DFT results

the L10 TiAl(101) / 7.2 O atoms per nm² / L10 TiAl(101) junction, listed from the bottom up, close-packed rows parallel, the two leads aligned by GGA-PBEsol (remark: the same calculation in r2SCAN missed its lab check; an idealized interface) => work of separation (at the weakest cut) 2.42 J/m²
Σ27 (115)[1-10] symmetric tilt grain boundary in bcc Ta by GGA-PBEsol (remark: not checked against measurements; may depend on the cell's size) => work of separation 4.43 J/m²
(44-81) twin in TaN (WC prototype) by GGA-PBEsol (remark: not checked against measurements; a lower structure may exist) => work of separation 4.59 J/m²